Calculated properties

- N on O's site in amorphous InGaZnO4, at an O site originally bonded to Ga at 1.83 Å, Ga at 1.85 Å, Zn at 1.96 Å, Fermi level at the conduction band minimum, against ½N2 and ½O2: hybrid DFT (HSE06) (remark: a learned potential made the glass; not checked against measurements, and a related check on crystals missed; a single hole may be bound too weakly; one site in one model) E_f (q = 0) 4.56 eV
- AlRh (space group Pm-3m, #221), F_i migration, rate-limiting transition state for 3D diffusion, F with 3 Al and 2 Rh neighbors: DFT (r2SCAN) energy ħω of the lower of the two F modes transverse to the diffusion path (frozen lattice) 54 meV, higher vibrational energy ħω of F perpendicular to the migration path (host atoms fixed) 66 meV
- unsupported 6-cation-layer Hf0.5Zr0.5O2 (010) slab cleaved from the monoclinic P21/c phase, Hf and Zr on alternating planes, each surface covered with 3 H2O per 27 Å² cell: r2SCAN+rVV10 (remark: not checked against measurements) E_form from bulk monoclinic P21/c and free molecular H2O at 0 K -165.3 meV per cation
- a shorted capacitor of wurtzite Al0.67Sc0.33N (0001) between N-ended WN(0001) electrodes, 8 cation planes thick, ordered alloy with zigzag chains of the rarer cation, NiAs-type WN strained to fit the film, abrupt single-domain model: PBEsol on r2SCAN+rVV10 geometries (remark: not checked against measurements; an electrode reconstructed; a band edge is near the Fermi level in r2SCAN+rVV10, so carriers may spill into the film) E⊥ in the film (normal to the film plane, negative if opposing P) 2.1 MV/cm
- beta-Ga2O3 (space group C2/m, #12), O self-interstitial, charge -1, spin 1/2, about Ci symmetry, nucleus: O with 2 Ga at 2.00 Å and 2 O at 2.13 Å, part of the defect and with the most spin: r2SCAN on HSE06 geometries (remark: this charge is never the stable one; in a test radical the isotropic part was over 25% off the all-electron value) isotropic part of the ¹⁷O hyperfine tensor -87.8 MHz, anisotropic part b of the ¹⁷O hyperfine interaction (A∥ = a_iso + 2b) -111 MHz
- Zr (space group P63/mmc, #194), I2 stacking fault on (0001), in-plane biaxial strain of +2% (positive = tensile): RPBE on r2SCAN geometries (remark: not checked against measurements) planar fault energy 245 mJ/m²
- reactant complex of the gas-phase reaction Al(CH3CH(CH3)O)(CH3)2 + Si(OH)3(Si(OH)3) → Al(Si(OH)3)(CH3)2 + Si(OH)3(OCH(CH3)2), singlet; second reactant: a molecular model of an oxygen vacancy, which is an Si-Si bond; surface modeled: silica: ωB97X-D3(BJ) Al–O distance (bond broken in the reaction) 1.78 angstrom, Mayer bond order of the Al–O bond broken in the reaction 0.79, interatomic distance for the Si–Si bond that undergoes cleavage 2.32 angstrom, breaking Si–Si bond order from Mayer analysis 0.88, Al–Si distance (bond formed in the reaction) 3.20 angstrom, Mayer bond order for the aluminum–silicon bond established in the course of the reaction 0.00
- hydrogenated amorphous silicon carbide (SiC:H) with 42% H (modelled as Si40C44H60), reaction Si-H + H2O → Si-OH + H2 of one molecule with one Si-H bond, at one 1.49 Å bond picked for a low transition state, with the attacked Si bonded to H at 1.49, C at 1.85, C at 1.93 and C at 1.97 Å, and the leaving H to 1 Si: r2SCAN on r2SCAN+rVV10 geometries (remark: barely checked against measurements; the glass is a bond-switching model; probably about 0.2 eV too low, to judge by coupled cluster on molecules) TS energy (relative to the isolated molecule and bare glass) 1.37 eV, energy barrier relative to the most stable pre-reaction complex at the bond 1.44 eV
- brookite TiO2:Ge (1 Ge_Ti in 8 f.u.), under stress-free conditions: DFT (PBEsol) (remark: the same calculation in r2SCAN+rVV10 missed its lab check; these methods wrongly put other TiO2 phases below rutile; the brookite cell's phonons weren't tested) ΔE_tot w.r.t. the rutile-type phase -27.9 meV per formula unit
- interstitial H in amorphous In-Ga-Zn oxide (In:Ga:Zn = 1:4:1), 174-atom sample no. 2, Fermi level at the conduction band minimum, against ½H2: HISS (remark: a learned potential made the glass; not checked against measurements) E_form (q = +1, most stable site) -0.26 eV, energy of formation at the most favourable site (charge -1, only the hydride included at -1) 0.12 eV, formation energy E_f at the most favorable site for OH with two neighboring trapped electrons at charge -1 -0.63 eV
- antipolar orthorhombic HfO2 (Pbca) with 6.25 cat.% La, 3.12 cat.% Ce and charge-compensating oxygen vacancies (1.56% of O sites), zero pressure, one Hf29La2CeO63 SQS: r2SCAN+rVV10 average effective coordination number of O 3.3, d_mean(O), bond length 2.141 angstrom
- substrate-free HfO2 film 2 cation layers thick, cut parallel to the (101) plane of the tetragonal P42/nmc crystal, orientation given for a 3.6 × 3.6 × 5.2 Å bulk cell, top and bottom each with 4 × (O exchanged for 2 F) per 45 Å²: r2SCAN+rVV10 (remark: not checked against measurements; the film left that phase as it relaxed, and what it became depends on the search; the phase may yet survive in DFT) excess stress per surface in the direction of the 7.13 Å cell edge (positive values tensile) 0.39 N/m, surface excess stress per side of the slab, at right angles to the 7.13 Å cell axis (negative if compressive) 1.65 N/m, excess shear stress per face along the 7.13 Å cell edge (absolute value) 1.30 N/m
- TaC (space group Fm-3m, #225), Zn diffusion via vacancies, occupying the C lattice site, associated with a missing C atom: PBEsol on r2SCAN geometries (remark: the same calculation in r2SCAN missed its lab check) Q at fixed vacancy concentration 3.06 eV
- HfO2:(Sc,W) in the polar Pca2₁ phase, on 6.25% and 3.12% of cation sites respectively, zero pressure, one Hf29Sc2WO64 SQS: DFT (LDA) (remark: not checked against measurements) tr(ε∞)/3 5.26
- α-cristobalite SiO2(101) with 4.9 single silanols per nm², reaction O-HfCl3* + H2O → O-HfCl2(OH)* + HCl (co-reactant's ligand exchange; following O-H* + HfCl4 → O-HfCl3* + HCl; the grafted Hf is bonded to one O and one OH of the surface), 1.63 nm² cell: r2SCAN+rVV10 (remark: not checked against measurements) adsorption energy prior to reaction, negative for binding -1.04 eV, energy change on going from the separated reactants to the separated products 0.28 eV, energy of reaction from isolated reactants to isolated products, at the best site identified 0.22 eV, reaction energy from separated reactants to adsorbed products, before desorption -0.01 eV, desorption energy E_des (gaseous product) 0.30 eV
- gas-phase reaction GaH2(SiMe3) → GaH + SiHMe3: ωB97M-V//PBE0-D3(BJ) (remark: not checked against measurements) enthalpy of activation at 298 K (one step) 135.6 kJ/mol, one-step Gibbs energy of the transition state relative to the reactants at 298 K and 1 bar 141 kJ/mol, one-step Gibbs energy of the transition state relative to the reactants at 500 K and 1 bar 145 kJ/mol, one-step Gibbs energy of the transition state relative to the reactants at 700 K and 1 bar 149 kJ/mol
- amorphous indium-gallium oxide (1:1 In:Ga), Ga atom (bonded to 5 O at 1.85 to 2.11 Å), no defects, quench #2: LAK on r2SCAN geometries (remark: such values missed their lab check; a learned potential made the glass) ⁷¹Ga quadrupole coupling constant (C_Q) 15.5 MHz
- Ir(111) with 1.0 F per nm² on its terrace, etch step *IrF3 + *F → IrF4(g) (the Ir is an adatom, and takes F from the terrace), 1.02 nm² cell: RPBE//r2SCAN+rVV10 (remark: not checked against measurements; the open-shell product is less sure) E_rxn to the isolated products 1.57 eV, desorption energy of the product molecule 0.95 eV, desorption energy of the gaseous product from its lowest adsorbed form found 1.14 eV
- elementary step SiHF2* + * → SiHF* + F* on tetragonal MoSi2(112) with Si termination: RPBE//rev-vdW-DF2 (remark: the saddle is mainly another motion than the bond's breaking) forward activation barrier from the adsorbed reactant 0.67 eV
- the gas-phase dissociation Ta(O)H2⁺ → TaH2⁺ + O: ωB97M-V//ωB97X-D3(BJ) (remark: not checked against measurements) dissociation energy D_0 7.57 eV
- the gas-phase dissociative electron attachment e⁻ + ZrCl(OMe)2 → ZrCl(OMe) + OCH3⁻: ωB97M-V//ωB97X-D3(BJ) (remark: not checked against measurements; a ground state's spin is unsure) Eth (thermochemical, 0 K) 3.74 eV
- one Ca atom on defect-free freestanding single-layer 1T-PtS2: rev-vdW-DF2 on r2SCAN+rVV10 geometries (remark: not checked against measurements) through-sheet diffusion barrier from where the atom lands 2.91 eV, Eb for penetration through the sheet, from the most stable site 3.07 eV
- P-doped Janus 2H-MoSSe monolayer, P on the Se sublattice, free-standing: dielectric-dependent range-separated hybrid r2SCAN (remark: such values missed their lab check) (1+/0) defect level above the top of the valence band -0.04 eV, (1+/0) defect level below the bottom of the conduction band 2.63 eV, CTL (+1/0) w.r.t. vacuum -6.37 eV, (0/1−) defect level above the top of the valence band 0.92 eV, (0/1−) defect level below the bottom of the conduction band 1.67 eV, CTL (0/-1) w.r.t. vacuum -5.41 eV
- clean W(110) surface, bis(diethylamino)silane adsorbed on a full inhibitor layer of aniline (bound by aniline → C6H6N* + ½ H2; 2.0 per nm²), less one molecule per cell,, cell footprint 1.48 nm²: transition-state theory on rev-vdW-DF2//r2SCAN+rVV10 (remark: not checked against measurements; with estimated vibrations) Arrhenius activation energy of molecular desorption at 250 °C 3.64 eV, lg(k_des/s⁻¹), molecular desorption, T = 150 °C -22.9, lg(k_des/s⁻¹), molecular desorption, T = 250 °C -14.6, lg(k_des/s⁻¹), molecular desorption, T = 350 °C -9.0